Simulation summary

r2SCAN run on Al2 Fe5 [R-3m] (remark: doubtful: it includes the strain energy of another functional's geometry) finished: energy of formation = -0.19 eV per atom
MS-B86bl run on In2 O7 Ti2 [C2/m] (remark: doubtful: it includes the strain energy of another functional's geometry) finished: energy of formation = -2.26 eV per atom
LAK run on Bi2 Ga1 Hf4 Zr2 [Amm2] (remark: doubtful: it includes the strain energy of another functional's geometry) finished: energy of formation = -0.30 eV per atom
SOGGA run on S2 Se6 Sn2 Ta1 Ti1 [Pm] (remark: doubtful: it includes the strain energy of another functional's geometry) finished: energy of formation = -0.64 eV per atom
PET-MAD-S 1.6 (machine-learned potential) run on Ag2 S3 Se1 [Cc] finished: energy of formation = -0.05 eV per atom
r2SCAN run on Ir1 Lu6 Te2 [P-62m] finished: energy of formation = -0.90 eV per atom
PBEsol run on Ag2 Ge1 S3 [Cc] finished: energy of formation = -0.23 eV per atom [measured: Ag2 Ge1 S3 (Cmc21): formation enthalpy -198 kJ/mol, or -0.342 eV/atom (298 K, EMF)]
GAM run on Mg6 S1 Se5 [C2/m] finished: energy of formation = -0.73 eV per atom
SevenNet-l3i5 (machine-learned potential) run on Cd2 Hg1 Te3 [Imm2] finished: energy of formation = -0.37 eV per atom
r2SCAN run on TaTi2Si3 [P2/m] finished: energy of formation = -0.43 eV per atom
r2SCAN run on Pd5 Yb1 [P6/mmm] (remark: doubtful: two programs disagree under PBEsol) finished: energy of formation = -0.48 eV per atom
PET-OMAD-S+D3(BJ) (machine-learned potential) run on Sb1 Sc1 Se3 [R3m], two-dimensional (2D) nanosheet, 1L finished: energy of formation = -0.84 eV per atom